Calculations on the a-SiO2/lanthanum oxide/a-HfO2 heterostructure with DFT (r2SCAN) (remark: a learned potential made the glass) yield an added thickness of 2.96 Å and an energy per cation from its crystalline oxide of -0.531 eV.
With r2SCAN+rVV10 with HSE06 band edges, we obtain for a rhombohedral MgTiO3(01-12)/rhombohedral Ga2O3(01-12) junction, fit 2 a valence offset (film less substrate) of -0.232 eV and a conduction offset (film less substrate) of 0.399 eV.
With HSE06 + SOC, we obtain for ZnSe/InxAl1−xP (x = 0.75) on a (110) In0.75Al0.25P substrate (remark: this method failed a lab check: barrier for electrons) an electron barrier from the first layer into the second of 0.175 eV.
With r2SCAN+rVV10 with HSE06 band edges, we obtain for Fm-3m CsF(100) on Imma Zn2SnO4(001) [spinel (100)] a valence offset (film less substrate) of -2.09 eV and a conduction offset (film less substrate) of 2.44 eV.
Calculations on fcc Al(110)/trigonal Li2ZrF6(10-10) with r2SCAN+rVV10 (remark: this method failed a lab check: work of separation) yield a work of separation of 0.219 J/m².
Calculations on a GaSe(0001) (P6_3/mmc)/monoclinic ScAl3N4(010) [wurtzite (11-20)] junction with r2SCAN+rVV10 with HSE06 band edges yield a valence offset (film less substrate) of 0.593 eV and a conduction offset (film less substrate) of -2.65 eV.
With DFT (r2SCAN), we obtain for the (20-21) surface plane of hafnium nickel gallium antimonide (Hf6NiGaSb) in P-6, #174 (ISPIN = 1) a surface energy of 1.95 J/m2.
Calculations on cubic BaS(100)/sillenite Bi12GeO20(100) with r2SCAN+rVV10 yield a work of separation of 0.730 J/m², a shortest distance across of 2.48 Å and an interface dipole of -0.898 eV.
With HSE06 + SOC, we obtain for In0.1875Ga0.8125As0.25Sb0.75/In0.0625Al0.9375As0.0625Sb0.9375 on In0.0625Al0.9375As0.0625Sb0.9375(001) an electron barrier from the first layer into the second of 0.872 eV, a hole barrier from the first layer into the second of 0.382 eV, a calculated first layer's gap of 0.237 eV and a calculated second layer's gap of 1.49 eV.
With DFT (LDA), we obtain for the (041) surface plane of holmium cobalt nickel boride (HoCoNi2B2) in Cmmm, #65 (ISPIN = 1) a work function of 4.21 eV.
With HSE06 + SOC, we obtain for GaAs1−xSbx (x = 0.0625)/In0.5Al0.4375Ga0.0625P on a (001) Al0.0625Ga0.9375As substrate an electron barrier from the first layer into the second of 0.228 eV, a hole barrier from the first layer into the second of 0.838 eV, a calculated first layer's gap of 1.13 eV and a calculated second layer's gap of 2.20 eV.
Calculations on orthorhombic YGe(010)/cubic SrO(100) with r2SCAN+rVV10 yield a shortest distance across of 2.12 Å and an interface dipole of 1.93 eV.
Calculations on rutile IrO2(100)/cubic ZnS(110) with r2SCAN+rVV10 yield a shortest distance across of 1.94 Å and an interface dipole of 0.758 eV.
Calculations on the (041) surface of ErIrB4 in Pbam with DFT (r2SCAN) yield a surface energy of 1.86 J/m2.
Calculations on a monoclinic Y2SiO5(10-1)/monoclinic Lu2SiO5(10-1) junction, fit 2 with r2SCAN+rVV10 with HSE06 band edges yield a valence offset (film less substrate) of -0.324 eV and a conduction offset (film less substrate) of -0.280 eV.
With HSE06 + SOC, we obtain for InP/Ge on a (110) In0.6875Ga0.3125P substrate a hole barrier from the first layer into the second of -0.863 eV, a calculated first layer's gap of 1.43 eV and a calculated second layer's gap of 0.404 eV. As measured, the interface of Ge with InP has a valence band offset of 0.64 eV (Ge's edge is the higher, photoemission).
Calculations on β-In0.25Ga1.75O3/β-Al0.25In0.5Ga1.25O3 on β-Al0.25In0.5Ga1.25O3(−201) with a dielectric-dependent hybrid + SOC (remark: this method failed a lab check: barrier for holes) yield a hole barrier from the first layer into the second of -0.188 eV.
Calculations on fcc Al(100)/cubic MgAl2O4(100), fit 2 with r2SCAN+rVV10 yield a shortest distance across of 1.76 Å.
Calculations on N6Si4Sr in Cm, #8 with DFT (r2SCAN) yield a density of 3.65 g/cm³ and a cohesive energy of 5.80 eV/atom.
Calculations on cubic FeNi3(100)/cubic SrO(100) with r2SCAN+rVV10 yield a shortest distance across of 2.11 Å and an interface dipole of 3.69 eV.
With r2SCAN+rVV10 with HSE06 band edges, we obtain for a trigonal HfS2(0001)/rhombohedral Al2O3(0001) junction a valence offset (film less substrate) of 0.520 eV and a conduction offset (film less substrate) of -5.83 eV.
With r2SCAN+rVV10, we obtain for hexagonal Ru(10-11)/rhombohedral Al2O3(11-23), fit 2 (remark: this method failed a lab check: work of separation) a work of separation of 2.50 J/m².
Calculations on trigonal Pr2O3(0001)/monoclinic PbTi3O7(001) with r2SCAN+rVV10 yield a work of separation of 1.78 J/m², a shortest distance across of 1.85 Å and an interface dipole of -0.690 eV.
With r2SCAN+rVV10 with HSE06 band edges, we obtain for a cubic KZnF3(110)/cubic SrTiO3(110) junction, fit 2 a valence offset (film less substrate) of -1.89 eV and a conduction offset (film less substrate) of 1.15 eV.
Calculations on hexagonal C(0001)/tetragonal NbTe4(100) with r2SCAN+rVV10 yield a work of separation of 0.274 J/m², a shortest distance across of 3.57 Å and a contact potential of -0.473 eV.
Calculations on β-Al0.25In0.25Ga1.5O3/β-Al1.25In0.25Ga0.5O3 on a (010) β-Al0.5Ga1.5O3 substrate with a dielectric-dependent hybrid + SOC (remark: this method failed a lab check: barrier for holes) yield a hole barrier from the first layer into the second of 0.188 eV.
With r2SCAN+rVV10, we obtain for MoO3/MoSe2 bilayer (remark: unreliable, as it has next to no gap) a binding energy of 12.3 meV/Å² and a spacing of 3.01 Å.
With DFT (r2SCAN), we obtain for indium gallium oxide (InGa3O6) in P-1, #2 a bulk modulus of 165 GPa.
Calculations on a fluorite CaF2(110)/cubic CsF(100) junction with r2SCAN+rVV10 with HSE06 band edges yield a valence offset (film less substrate) of -0.863 eV and a conduction offset (film less substrate) of 1.28 eV.
With r2SCAN+rVV10 with HSE06 band edges, we obtain for orthorhombic PtGe2(010) on rock-salt MgO(100) (remark: this method failed a lab check: a barrier's change between two metals on one substrate) an electron barrier of 2.61 eV and a hole barrier of 4.08 eV.
With r2SCAN+rVV10, we obtain for TiO2(101) (I4_1/amd)/orthorhombic ScAlN2(100) [wurtzite (11-20)] a work of separation of 1.64 J/m², a shortest distance across of 1.83 Å and an interface dipole of 2.01 eV.
With r2SCAN+rVV10, we obtain for cubic TmAu(100)/TiO2(100) (P4_2/mnm) (remark: this method failed a lab check: work of separation) a work of separation of 2.76 J/m².